[r2SCAN meta-GGA] radium lead fluoride Ra₂PbF₆ (space group I4/mmm, No. 139): ε_inf = 2.58
[r2SCAN meta-GGA] Hf(CN₂)₂ (space group Pn-3m, No. 224): ε_inf = 2.83
[r2SCAN meta-GGA] NaGeBO₄ (space group R3c, No. 161): ε_inf = 2.40
[r2SCAN meta-GGA] rubidium lithium gallium fluoride Rb₂LiGaF₆ (space group Fm-3m, No. 225): ε_inf = 2.19, lowest optical phonon frequency at Γ = 111 cm⁻¹, top of the phonon spectrum at Γ with the LO–TO correction applied = 508 cm⁻¹
[r2SCAN meta-GGA] BaO₄H₂ (space group Pccn, No. 56): ε_inf = 2.86, lowest optical phonon frequency at Γ = 30 cm⁻¹, top of the phonon spectrum at Γ with the LO–TO correction applied = 2659 cm⁻¹
[r2SCAN meta-GGA] magnesium scandium oxide MgSc₂O₄ (space group Imma, No. 74): ε_inf = 3.79, lowest optical phonon frequency at Γ = 167 cm⁻¹, top of the phonon spectrum at Γ with the LO–TO correction applied = 747 cm⁻¹
[r2SCAN meta-GGA] scheelite-type LuVO₄ (space group I4₁/a, No. 88): ε_inf = 4.84, lowest optical phonon frequency = 114 cm⁻¹, top of the phonon spectrum at Γ with the LO–TO correction applied = 915 cm⁻¹, negative-permittivity bandwidth in the 770–1250 cm⁻¹ range = 101 cm⁻¹
[r2SCAN meta-GGA] copper beryllium gallium sulfide CuBe₂GaS₄ (space group I-4, No. 82): ε_inf = 5.95, lowest optical phonon frequency at Γ = 114 cm⁻¹, top of the phonon spectrum at Γ with the LO–TO correction applied = 593 cm⁻¹, average frequency of the IR-active modes = 278 cm⁻¹
[r2SCAN meta-GGA] CdZn(SeCN)4 (space group I-4): ε_inf = 3.41, lowest optical phonon frequency at Γ = 42 cm⁻¹, top of the phonon spectrum at Γ with the LO–TO correction applied = 2215 cm⁻¹
[r2SCAN meta-GGA] CuIn5S8 (space group F-43m): ε_inf = 7.51, lowest optical phonon frequency = 52 cm⁻¹, top of the phonon spectrum at Γ with the LO–TO correction applied = 361 cm⁻¹, largest principal refractive index = 2.74, average transverse effective charge of indium = 3.42 e
[r2SCAN meta-GGA] NaCaBO₃ (space group P-62m, No. 189): ε_inf = 2.61, lowest optical phonon frequency = 53 cm⁻¹, top of the phonon spectrum at Γ with the LO–TO correction applied = 1377 cm⁻¹, 1/ε∞ − 1/ε_0 = 0.230
[r2SCAN meta-GGA] Ca₃B₂N₄ (space group Cmce, No. 64): ε_inf = 3.96, lowest optical phonon frequency = 55 cm⁻¹, top of the phonon spectrum at Γ with the LO–TO correction applied = 1825 cm⁻¹, 1/ε∞ − 1/ε_0 = 0.175
[r2SCAN meta-GGA] thallium copper sulfide TlCu₃S₂ (space group C2/m, No. 12): ε_inf = 11.48, lowest optical phonon frequency at Γ = -18 cm⁻¹, top of the phonon spectrum at Γ with the LO–TO correction applied = 328 cm⁻¹
[r2SCAN meta-GGA] lithium magnesium tin fluoride Li₁₀MgSn₆F₃₆ (space group P312, No. 149): ε_inf = 1.74
[r2SCAN meta-GGA] CsZnAlF6 (space group Imma): ε_inf = 2.16, lowest optical phonon frequency at Γ = 52 cm⁻¹, top of the phonon spectrum at Γ with the LO–TO correction applied = 688 cm⁻¹
[GGA-PBEsol] praseodymium scandium rhodium oxide Pr₂ScRhO₆ (space group P2₁/c, No. 14): ε_inf = 6.14, lowest optical phonon frequency at Γ = 83 cm⁻¹, top of the phonon spectrum at Γ with the LO–TO correction applied = 675 cm⁻¹, maximum principal value of the scandium Born effective charge tensor = 4.91 e, largest principal refractive index = 2.51
[r2SCAN meta-GGA] ordered Hf₀.₅Zr₀.₅O₂ (space group P2₁/c, No. 14): ε_inf = 4.91, lowest optical phonon frequency at Γ = 94 cm⁻¹, top of the phonon spectrum at Γ with the LO–TO correction applied = 785 cm⁻¹, average frequency of the IR-active modes = 261 cm⁻¹, ionic contribution to the static dielectric constant = 17.6
[r2SCAN meta-GGA] Na2PtF6 (space group P321): ε_inf = 2.16, lowest optical phonon frequency at Γ = 37 cm⁻¹, top of the phonon spectrum at Γ with the LO–TO correction applied = 618 cm⁻¹
[HSE06 hybrid DFT] YBi3O6 (space group Ia-3): ε_inf = 5.41, lowest optical phonon frequency at Γ = -129 cm⁻¹, top of the phonon spectrum at Γ with the LO–TO correction applied = 546 cm⁻¹
[r2SCAN meta-GGA] Ca₂ScSbO₆ (space group R3, No. 146): ε_inf = 3.85, lowest optical phonon frequency at Γ = 116 cm⁻¹, top of the phonon spectrum at Γ with the LO–TO correction applied = 766 cm⁻¹, average frequency of the IR-active modes = 164 cm⁻¹
[r2SCAN meta-GGA] cesium rubidium gold phosphide Cs₂RbAu₃P₂ (space group R-3m, No. 166): ε_inf = 6.44
[r2SCAN meta-GGA] cobalt aluminum oxide CoAlO₃ (space group R3c, No. 161): ε_inf = 6.71, lowest optical phonon frequency at Γ = 299 cm⁻¹, top of the phonon spectrum at Γ with the LO–TO correction applied = 751 cm⁻¹, average frequency of the IR-active modes = 522 cm⁻¹
[r2SCAN meta-GGA] cesium bromide CsBr₃ (space group R-3m, No. 166): ε_inf = 3.52, lowest optical phonon frequency at Γ = 51 cm⁻¹, top of the phonon spectrum at Γ with the LO–TO correction applied = 232 cm⁻¹
[r2SCAN meta-GGA] KLi3Se2 (space group C2/m): ε_inf = 3.77